- TmH₃ (P6₃/mmc, no. 194): HSE06 magnetic moment per atom 0.50 Bohr magnetons per atom
- BaPt₄In₆ (I4̄2m, no. 121): r²SCAN+D3(BJ)-ATM calculated Eg 0.00 eV
- Zn₂SnTe₄ (Fmm2, no. 42): LDA calculated Eg 0.49 eV
- rock-salt SnSe (Fm3̄m, no. 225), N-on-Se substitution (NSe), 1 in 16: HSE06 calculated ε(lowest unoccupied) − ε(highest occupied) 0.000 eV
- Pd₅Ag₃ (Fmmm, no. 69): PBEsol+DMFT largest persistent d-electron local moment in the paramagnet 0.058 Bohr magnetons, largest instantaneous d-shell moment m_inst 0.635 Bohr magnetons, mass enhancement m*/m 1.095
- Rh₆TiAl (Pmm2, no. 25): r²SCAN volumetric mass density 10.33 g/cm³, mean nearest-neighbour (NN) spacing 2.676 angstrom, mean nearest-neighbour (NN) distance of aluminum for a coordination number of 12 2.695 angstrom, mean nearest-neighbour (NN) distance of titanium for a coordination number of 12 2.705 angstrom
- ordered Ga₀.₁₂₅Al₀.₈₇₅P₀.₃₇₅As₀.₆₂₅ (Pm, no. 6), neutral Al vacancy defect (VAl) (site 6 of 7), 32-atom cell, from the pure elements: HSE06 (remark: doubtful: it includes the strain energy of another functional's geometry) formation energy E_f 5.47 eV
- V₂W₄CN₅ (P3m1, no. 156), S-on-N substitution (S_N) (site 5 of 5), 5% S: HSE06 (remark: doubtful: the cells may differ in a second way, such as a distortion that only some of them made, so their differences needn't come from the stated change) average DOS within approximately ±0.4 eV of the Fermi level 0.159 states/eV per atom
- WV2O6 (P42/mnm), (100) surface, 4.6 Å film: r²SCAN ionization potential 5.56 eV
- Au₂GaSn₂ (Cmc2₁, no. 36), (110)-oriented surface, 8.1 Å film: r²SCAN mean nearest-neighbour (NN) spacing 2.679 angstrom, z_max − z_min of the slab's atomic positions 7.696 angstrom, shortest interatomic distance d_min 2.555 angstrom
- V4Fe3CoPt2Ni6 (C2): r²SCAN average DOS within approximately ±0.4 eV of the Fermi level 0.741 states/eV per atom, spin polarization ratio near the Fermi energy -8.89 %, maximum site-projected spin moment 3.087 Bohr magnetons, excess enthalpy over a mechanical mixture of I4mm V₂Fe₂PtNi₃ and I4mm V₂Co₂PtNi₃ -14.22 meV/atom
- Ir3In7 (Im-3m): r²SCAN (remark: doubtful: the k-mesh, or the interpolation on it, may be too coarse) lattice constant a 9.465 angstrom
- CaTiF₆, (001) surface slab, about 8 Å thick: PBEsol lattice constant a 5.817 angstrom, mean nearest-neighbour (NN) spacing 1.900 angstrom, thickness excluding van der Waals radii 8.053 angstrom
- Zr₄CN₃ (P3̄m1, no. 164): PET-OMat-S (machine-learned potential) softest optical mode frequency at q = 0 (negative if unstable) 108.2 cm⁻¹
- NbIr₂Co (P4/mmm, no. 123), Mn-on-Co substitution (MnCo), 1 in 8: r²SCAN (remark: doubtful: the cells may be in different spin or electronic states, so their differences needn't come from the stated change) substitutional energy -0.82 eV
- Mn4ZnN3 (P63/mmc): PBEsol average DOS within approximately ±0.4 eV of the Fermi level 0.608 states/eV per atom, spin polarization ratio near the Fermi energy -20.54 %, arithmetic mean of the Voigt and Reuss shear moduli 120.3 GPa, isotropic Young's modulus in the Voigt–Reuss–Hill (VRH) scheme 306.2 GPa, elastic stiffness coefficient c11 410.2 GPa, elastic stiffness coefficient c12 146.2 GPa
- Tl2Po (P3), Sb substituting for Po (site 1 of 3), 11.1% Sb: r²SCAN+rVV10 (remark: doubtful: the moment doesn't fit the electron count, so bands are partly filled on this k-mesh) total spin moment ms of the cell 0.749 Bohr magnetons, maximum site-projected spin moment 0.183 Bohr magnetons
- RbK5As2 (P3m1): HSEsol (remark: doubtful) hole effective mass (harmonic mean over directions) 1.737 mₑ
- TaNbN (P-3m1), (10-10) surface, 10.7 Å film: PBEsol average DOS within approximately ±0.2 eV of the Fermi level 0.653 states/eV per atom
- Rb₂ReI₆ (Fm3̄m, no. 225), (111)-oriented surface, 13.0 Å film: HSE12 (remark: not the ground state) magnetic moment per atom 0.33 Bohr magnetons per atom
- Cu₆Zn₅Al (Cmmm, no. 65), (010)-oriented surface, 6.3 Å film: r²SCAN+rVV10 workfunction 4.80 eV
- ordered Al₀.₅Ga₀.₅P₀.₂₅As₀.₅Sb₀.₂₅ (P1, no. 1): SCAN (remark: doubtful: it includes the strain energy of another functional's geometry) formation enthalpy -0.41 eV atom⁻¹
- ScHfTi₂Sb₂ (I4mm, no. 107), (100)-oriented surface, 5.9 Å film: r²SCAN+SOC average DOS within approximately ±0.2 eV of the Fermi level 1.456 states/eV per atom
- NbMo₃S₂Se₆ (P6̄m2, no. 187): GAM average DOS within approximately ±0.4 eV of the Fermi level 0.210 states/eV per atom
- Pt₂Pd₇ (P6̄2m, no. 189), neutral Pd-on-Pt antisite defect (PdPt), 27-atom cell, Pd-rich: HSE06 (remark: doubtful: it includes the strain energy of another functional's geometry) formation energy E_f 0.21 eV
- ordered W₀.₆Mo₀.₄Ge₀.₄Si₁.₆ (C2/m, no. 12), In-on-Ge substitution (InGe), 1 in 6: SevenNet-0 (machine-learned potential) substitutional energy 1.29 eV
- CsKZn2As2 (P-3m1), (11-20) surface, 6.3 Å film: HSE06 calculated Eg 1.53 eV
- Zr₄N₃ (I4/mmm, no. 139), (100)-oriented surface, 4.5 Å film: r²SCAN+D3(BJ) (remark: doubtful) workfunction 2.50 eV
- akimotoite (MgSiO₃) (R3̄, no. 148), Sb-on-Mg substitution (SbMg), 1 in 14: PBEsol (remark: doubtful: the cell isn't fully relaxed) substitutional energy 8.38 eV
- Zr₅GaSn₂ (I4/mcm, no. 140), (101)-oriented surface, 12.2 Å film: BEEF-vdW (remark: doubtful: it includes the strain energy of another functional's geometry) specific surface energy 1.64 J m⁻²
- VCrRu₂ (P4/mmm, no. 123): PBEsol+DMFT largest persistent d-electron local moment in the paramagnet 2.104 Bohr magnetons, largest instantaneous d-shell moment m_inst 2.795 Bohr magnetons
- Ca2Pd2Si (Fdd2), Sc substituting for Ca, 1 in 12: PBEsol substitutional energy 0.32 eV